At the DFT (r2SCAN) level, the (101) surface of BaAgSeF (space group P4/nmm) (ending in Se over AgF, from the bulk band edges) shows a VBM depth below vacuum of 5.0 eV.

At the r2SCAN+rVV10 level, In(TeO3)Cl (space group P21/c) shows a depth of the monolayer conduction band minimum below the vacuum level of 3.34 eV, a vertical distance between the top and bottom atoms of a layer of 6.60 angstrom, a basal spacing of the crystal of 8.03 angstrom and a shortest distance between atoms in adjacent layers of 3.46 angstrom.

According to r2SCAN with HSE06 band edges, the point defect Tb_Sr in tetragonal MoZnSr₂O₆ (under the most favorable growth conditions for the defect) (remark: further charges may be stable) has a formation energy at the VBM for charge state +1 of -1.97 eV and a formation energy at the VBM for charge state 0 of 0.93 eV.

At the DFT (r2SCAN) level, the (11-21) surface of LaNiIn (space group P-62m) (ending in 2 Ni over 2 La and, on the other side, ending in NiIn over La) shows a γ_avg of 0.97 J m⁻² and an average isotropic surface stress (positive = tensile) of 1.0 N/m.

According to RPA+ on r2SCAN's orbitals, migration of the Zr interstitial in 3C-SiC (q=+2) (remark: If the spin changes on the way, to 2 unpaired electrons, the barrier in r2SCAN could be as low as 1.84 eV; r2SCAN's gap at that k-point is only 0.17 eV in one structure, and the RPA is unsure at small gaps; r2SCAN's own value at that k-point differs by 0.54 eV from that with the cell's usual sampling, so the defect's levels disperse or its state differs; this method missed its lab check) has a ΔE_m for three-dimensional migration of 1.89 eV.

According to DFT (r2SCAN), the (101) surface of TiAu2 (space group I4/mmm) (ending in half a plane of Ti over Au) has an E_surf of 1.8 J m⁻².

At the r2SCAN+rVV10 level, Al₂AuCuTe₄ (101) (space group I-4, no. 82) (Te-terminated, with Al beneath, from the bulk band edges) shows an electron affinity (EA) of 3.9 eV.

At the DFT (r2SCAN) level, the aluminum–gallium anti-site defect pair in CuPt-ordered AlGaAs₂ (space group R3m, no. 160) (charge: 0) shows a formation energy of a close antisite pair of 0.00 eV.

According to r2SCAN+rVV10 with HSE06 band edges, interstitial Se in CdZn3Se4 (space group Amm2) has a (+/0) CTL above the VBM of 0.19 eV and a donor ionization energy (+/0) of 1.84 eV.

At the r2SCAN with HSE06 band edges level, the point defect Cl_O in Ca₃SiO (space group Imma, no. 74) (under the most favorable growth conditions for the defect) shows a formation energy at the VBM for charge state +1 of 1.80 eV and a formation energy at the VBM for charge state 0 of 2.38 eV.

According to hybrid DFT (HSE06), the point defect Vac_Ba in BaLiAs (space group P-6m2, no. 187) (remark: further charges may be stable) has a (2+/2−) CTL above the VBM of 0.15 eV and a (2+/2−) CTL below the CBM of 1.07 eV.

According to DFT (r2SCAN), Al₄RhLa₂Ge₂ (001) (space group I4/mmm, no. 139) (La-terminated, with Ge beneath) has an E_surf of 0.6 J m⁻².